one-shot HSE06 on r2SCAN+rVV10 orbitals and geometries gives a substrate-free HfO₂ film 2 cation layers thick, cut parallel to the (-111) plane of the monoclinic P21/c crystal (with 4 × (O replaced by 2 F) on each face per 44 Å² cell) (remark: not checked against measurements; it may have no barrier to the lower form; only metastable; the k-mesh can miss a band edge) an ionisation energy (mean of both faces) of 10.85 eV, an electron affinity (mean of both faces) of 4.06 eV and a calculated band gap (counting any surface states) of 6.8 eV.
B2GP-PLYP-D3(BJ)//ωB97X-D3(BJ) predicts that the gas-phase dissociative electron attachment e⁻ + SnMe3(NC4H8) → SnMe3⁻ + NC4H8 (ligand: pyrrolidino) (remark: not checked against measurements) has a thermochemical threshold energy at 0 K of 1.19 eV.
r2SCAN with semicore states gives an O atom (bonded to 3 Ga at 1.84 to 2.00 Å) in amorphous oxide of In and Ga in the atomic ratio 1:5 (defect-free, quenched sample 2) (remark: such values missed their lab check; a learned potential made the glass; the sign means little, as η is near 1) a quadrupole coupling C_Q of ¹⁷O of 3.71 MHz.
rev-vdW-DF2 predicts that Co(CO)₂(ads) on CoSi₂(111) with Si termination and a precoverage of 16.1 Si/nm² (1.12 nm² cell) (remark: this method missed its lab check on clean surfaces) has a formation energy (against Co(s), CH4(g), H2O(g) and H2(g)) of 2.55 eV and a change in adsorption energy from the clean surface (positive if weaker) of 0.43 eV.
PBE0-D3(BJ)/SMD//B3LYP-D4 with 12 explicit outer waters predicts that the aqueous equilibrium [Bi(NH3)2(H2O)6]³⁺ ⇌ [Bi(NH3)2(OH)(H2O)3]²⁺ + 2 H2O + H⁺ (remark: the same calculation in ωB97M-V/SMD missed its lab check; the method's mean absolute error on like measurements is 2.2 log units) has a pKa at 25 °C of -0.4.
HSE06 ΔSCF on r2SCAN+rVV10 geometries gives an O atom (in C2F3O2; bonded to C, and to Si of the surface) of the adsorbed product of the step OH* + CF3COOH → O2CCF3* + H2O on amorphous SiO₂ surface with OH at an areal density of 4.1 nm⁻² (coverage 0.69 per nm²) (remark: its lab check passed, but had no case like this; one small patch, and a learned potential made the glass; the surface is metastable, as it has a lower form; the product may have lower forms) a core-level O 1s binding energy (from the vacuum level of the adsorbate-free surface, calibrated to one measured line) of 539.82 eV and a core-level O 1s binding-energy shift (relative to the substrate's own line) of 1.65 eV.
rev-vdW-DF2 predicts that the reaction Ti(N(CH3)2)3(NH3)(Cp)* → Ti(N(CH3)2)2(NH3)(Cp)* + N(CH3)2* on N/Ti-terminated TiN(100) (remark: this method missed its lab check; only an estimate, as no saddle converged) has an activation barrier from the adsorbed reactant of 1.39 eV.
harmonic transition-state theory on optB88-vdW//rev-vdW-DF2 predicts that the reaction Mo((CH3)3CN)(N(CH3)2)* → Mo(N(CH3)2)* + (CH3)3CN* on Si-terminated tetragonal MoSi2(112) (remark: the same calculation in rev-vdW-DF2 missed its lab check on barriers; an earlier saddle may be higher; the saddle is mainly another motion than the bond's breaking) has a log10 of the forward rate constant in s⁻¹ (200 °C) of -2.0, a log10 of the forward rate constant in s⁻¹ (300 °C) of 0.5, a log10 of the forward rate constant in s⁻¹ (400 °C) of 2.3 and a log10 of the backward rate constant in s⁻¹ (300 °C, per site at unit coverages) of 1.9.
r2SCAN meta-GGA gives a Ga atom (bonded to 5 O at 1.85 to 1.98 Å) in amorphous multicomponent oxide with In, Ga and Zn cations in a mole ratio of 1:2:1 (defect-free, quenched sample 3) (remark: such values missed their lab check; a learned potential made the glass; the sign means little, as η is near 1) a quadrupole coupling C_Q of ⁷¹Ga of 12.5 MHz and a field-gradient asymmetry η of 0.92.
ωB97M-V/SMD//B3LYP-D4 with no outer waters predicts that the aqueous conversion of [TeCl2(OH)2(H2O)] (distorted square pyramidal, singlet) to [TeCl2(OH)2] (seesaw, singlet) (balanced by liquid water) (remark: not checked against measurements) has a standard Gibbs energy change at 25 °C of -5.6 kJ/mol.
transition-state theory on optB88-vdW//r2SCAN+rVV10 (no better than guessing on published processes) predicts that the initial uptake of tetrakis(dimethylamido)hafnium after the inhibitor acetic acid (100 Pa; a layer with a one-molecule gap in each cell wherever it stays) on bare W(110) versus amorphous Si₃N₄ with 4.3 NH₂ and 4.3 NH per nm² (precursor at 10 Pa) (remark: r2SCAN+rVV10 missed its lab check on sticking probabilities; first steps on ideal surfaces, not a film's selectivity; one patch of a glass that a learned potential made; the slab has a lower form; this approach missed its lab check on selectivity; uptake on Si3N4 may be too low; uptake on W(110) is rough) has a log10 of the uptake rate on W(110) over that on Si3N4 (150 °C) of -20.0, a log10 of the uptake rate on W(110) over that on Si3N4 (250 °C) of -16.6 and a log10 of the uptake rate on W(110) over that on Si3N4 (350 °C) of -14.2.
transition-state theory on r2SCAN+rVV10 predicts that the ligand transfer F* + Hhfac → hfac* + HF, which hands hfac to the added Hf atom (originally bonded to 6 F) on HfF₄(100) with one added HfF₄ unit (1.52 nm² cell) (remark: this method missed its lab check on barriers; a lower path may exist; the products lie above the transition state) has a log10 of the rate constant of crossing the barrier in s⁻¹ (from the adsorbed state, 150 °C) of 3.1, a log10 of the rate constant of crossing the barrier in s⁻¹ (from the adsorbed state, 250 °C) of 5.0 and a log10 of the rate constant of crossing the barrier in s⁻¹ (from the adsorbed state, 350 °C) of 6.2.
one-shot HSE06 on r2SCAN+rVV10 orbitals and geometries predicts that a free-standing (210) film of 11 cation layers cut from rock salt (Fm-3m) MgO (bare) (remark: this method missed its lab check; the k-mesh can miss a band edge) has an ionisation energy (from the bulk band edge, mean of both faces) of 6.46 eV.
TASK gives interstitial H near the interface of SiO2 on the polar faces of 4H-SiC (4.1 Å into the amorphous SiO2 from interface 2, the C face, (000-1), of 4H-SiC against SiO2, bonded to 1 O at charge +1, bonded to 1 Si at charge -1) (remark: one site in one model; a metastable level in HSE06; the same calculation in HSE06 missed its lab check) a transition level above valence band of 4H-SiC (+1/0) of 2.54 eV and a transition level above valence band of 4H-SiC (0/-1) of 1.87 eV.
PBE0-D3(BJ)//ωB97X-D3(BJ) predicts that the reactant complex of the gas-phase oxidative addition Rh(MeCp) + SiH2Cl2 → Rh(SiH2Cl)(MeCp)Cl (triplet) (remark: not checked against measurements) has an enthalpy at 298 K relative to the separated reactants of -149.6 kJ/mol.
r2SCAN+rVV10 predicts that a ferroelectric o-phase (Pca21) Hf₀.₅Zr₀.₅O₂ (001) layer between two grounded Mo (110) contacts (8 cation planes thick, ordered alloy, bcc Mo strained to fit the film, abrupt single-domain model, polarization counted from cubic fluorite, with 1/2 H added for each outermost cation at its top interface, polarized away from the top interface) (remark: not checked against measurements) has an out-of-plane polarization in the film's middle as a share of the bulk's of 99 %.
r2SCAN meta-GGA gives an extra Bi atom in organosilicate glass (SiCOH) with one methyl group to each Si (charge +1, mean over cells' lowest sites) (remark: this method missed its lab check; the glass is a bond-switching model) a distance from Bi to its nearest atom of 1.80 Å.
LDA on r2SCAN+rVV10 geometries predicts that an isolated slab of 4 cation layers cleaved from bulk rutile TiO₂ (P42/mnm) along the (110) plane (in-plane lattice relaxed, with areas as cut, bare) (remark: not checked against measurements) has a surface energy (mean of both faces) of 0.7 J/m2 and a magnitude of the difference between its faces' vacuum levels of 0.00 eV.
scalar-relativistic r2SCAN gives an isolated Li⁰–O⁰ atom pair (lowest electronic state found) an energy of the next electron configuration found above the lowest (1.3 Å apart) of 0.56 eV.
ωB97X-D3(BJ) gives gaseous Hf(SH)4⁻ (doublet, anion of: tetrakis(sulfanyl)hafnium) a Hf-S distance (center to ligand) of 2.473 Å, a smallest S-Hf-S angle of 109 degrees and a largest S-Hf-S angle of 111 degrees.
binary-encounter-Bethe (BEB) theory on Hartree-Fock orbitals with an ωB97M-V threshold predicts that gaseous ZnMe2(NHMe2) (name: (dimethylamine)dimethylzinc) (remark: not checked against measurements) has an electron-impact ionization rate coefficient (Maxwellian electrons, kT = 2 eV) of 4.8e-16 m³/s, an electron-impact ionization rate coefficient (Maxwellian electrons, kT = 3 eV) of 3.5e-15 m³/s, an electron-impact ionization rate coefficient (Maxwellian electrons, kT = 5 eV) of 2.2e-14 m³/s and an electron-impact ionization rate coefficient (Maxwellian electrons, kT = 10 eV) of 1.1e-13 m³/s.
HISS predicts that a silicon dangling bond with three silicon neighbors after chlorine addition, close to the interface of Al₂O₃ with Si(001) (0.9 Å into the Si from interface 1, the upper (001) face of Si against Al2O3) (remark: one site in one model; the site was built around H, so may be tight; a lower structure may be missing; the passivant also bonds to other atoms; not checked against measurements) has a binding energy (positive if bound) relative to a free Cl atom (charge 0 before and after) of 2.55 eV, a binding energy (positive if bound) relative to a free Cl atom (Fermi level at the VBM of Si) of 2.37 eV, a binding energy (positive if bound) relative to a free Cl atom (Fermi level at mid-gap of Si) of 2.55 eV and a binding energy (positive if bound) relative to a free Cl atom (Fermi level at the CBM of Si) of 2.01 eV.
rev-vdW-DF2//r2SCAN+rVV10 gives the reaction NH2* + PhCOOH → C7H5O2* + NH3 (PhCOOH = benzoic acid) on amorphous Si₃N₄ surface with 4.3 NH₂ nm⁻² and 4.3 NH nm⁻² (1.16 nm² cell) (remark: r2SCAN+rVV10 missed its lab check on barriers; its edge-sharing tetrahedra may be unusually reactive; one patch of a glass that a learned potential made; the slab has a lower form) an activation barrier (from the adsorbed state) of 0.88 eV and a transition-state energy (relative to the separated reactants) of -0.21 eV.
r2SCAN+rVV10 gives one manganese atom on an unsupported 1H-MoSe₂ monolayer with a pair of selenium vacancies stacked directly above one another in the two faces (at the transition state for passing through) (remark: the top is a crossing of two electronic states) a deformation energy of the sheet of 3.24 eV.
harmonic transition-state theory on r2SCAN+rVV10//rev-vdW-DF2 predicts that the surface reaction ScCl₃(ads) + AlCl₂(ads) → AlCl₃(ads) + ScCl₂(ads) on Al/Sc-terminated Al₃Sc(111) (remark: the same calculation in rev-vdW-DF2 missed its lab check on barriers; the barrier may be too low, as DFT didn't follow the whole path) has a log10 of the forward rate constant in s⁻¹ (200 °C, per site at unit coverages) of 3.4, a log10 of the forward rate constant in s⁻¹ (300 °C, per site at unit coverages) of 5.2, a log10 of the forward rate constant in s⁻¹ (400 °C, per site at unit coverages) of 6.4 and a log10 of the backward rate constant in s⁻¹ (300 °C, per site at unit coverages) of 13.1.
TASK on r2SCAN+rVV10 geometries predicts that 2H-WSe2 (P63/mmc) with Ta on 4.17% of the W sites (6.7×10²⁰ cm⁻³) (bulk layered crystal, periodic array of neutral dopants, at the undoped r2SCAN+rVV10 lattice, no spin-orbit coupling) (remark: the same calculation in HSE06 missed its lab check; the sampled k-points may miss some valleys) has an optical effective mass of the holes of 0.861 m_e and a unscreened plasma energy of 1.04 eV.
DFT (PBEsol) gives polar orthorhombic (Pca21) Hf0.5Zr0.5O2 with Si on 6.25% of the cation sites and uncompensated vacancies on 1.56% of the O sites (stress-free, one quasi-random Hf15Zr15Si2O63 cell) (remark: not checked against measurements; uncertain, as one strain is very soft) a Hill bulk modulus of 192 GPa and a Hill shear modulus of 75 GPa.
a mean-field microkinetic model on RPBE//rev-vdW-DF2 (worse than guessing on published processes) predicts that ABC-type thermal ALD of Mo on Mo(110) (A = MoH2Cp2, B = O₂, C = H₂) (doses: 10 Pa for 2 s then 100 Pa for 10 s then 100 Pa for 10 s, with 5 s purges) (remark: this model missed its lab check; the model has no sink for the precursor's carbon, so any that stays limits growth; saturation is unsure, as dense layers rebuild the surface; self-limited growth, with solid Mo4O11 favoured) has a net Mo growth per cycle (200 °C) of 1.4 atoms/nm².
ωB97M-V//r2SCAN+rVV10 gives the reaction O-H* + MoO2Cl2 → O-MoO2Cl* + HCl at a full inhibitor layer of chlorotrimethylsilane (bound by SiMe3Cl + H* → SiC3H9* + HCl; 2.7 per nm²) on a-Al₂O₃ slab with 7.2 surface OH per nm² (1.11 nm² cell) (remark: not checked against measurements; one patch of a glass that a learned potential made; the slab has a lower form) a transition-state energy (relative to the separated reactants) of 0.19 eV, an activation barrier (from the adsorbed state) of 0.82 eV, a reaction energy (from the separated reactants to the adsorbed products) of -0.42 eV and a reaction energy (from the separated reactants to the separated products) of -0.30 eV.
r2SCAN with semicore states predicts that an In atom (bonded to 6 O at 2.10 to 2.34 Å) in In₂O₃ in the amorphous phase (defect-free, quenched sample 3) (remark: such values missed their lab check, which had only other elements; a learned potential made the glass) has a quadrupole coupling C_Q of ¹¹⁵In of 161 MHz.
harmonic transition-state theory on r2SCAN+rVV10//rev-vdW-DF2 predicts that the reaction Cu(hfac)2* → Cu(CF3C(O)CC(CF3)O)(hfac)* + H* on Al-terminated θ-CuAl2(001) precovered with 1.1 hfac per nm² (1.83 nm² cell, hfac: hexafluoroacetylacetonate) (remark: the same calculation in rev-vdW-DF2 missed its lab check on clean surfaces' barriers; the surface itself rearranges; the layer rearranges into a higher form than its reference, and a lower one may exist; may be too fast, as any rise to the separated fragments isn't counted) has a log10 of the forward rate constant in s⁻¹ (200 °C) of -15.3, a log10 of the forward rate constant in s⁻¹ (300 °C) of -10.2, a log10 of the forward rate constant in s⁻¹ (400 °C) of -6.6 and a log10 of the reaction probability per collision from the gas (300 °C, if the layer doesn't block it) of 0.0.
B2GP-PLYP-D3(BJ)//ωB97X-D3(BJ) gives the gas-phase dissociation GaMe2(SiH3) → GaMe(SiH3) + CH3 (remark: not checked against measurements) a bond dissociation energy at 0 K of 3.08 eV.